formula; theory; remark; result
Hf5Ge3 on CdSe(000-1); r²SCAN; -; interface energy -0.33 J/m²
Sc3InN(111) [Pm-3m] deposited on 6H SiC(0001)B; r²SCAN+rVV10 with HSE06 band edges; this method failed a lab check: a barrier's change between two metals on one substrate; "electron barrier 0.45 eV; hole barrier 2.47 eV"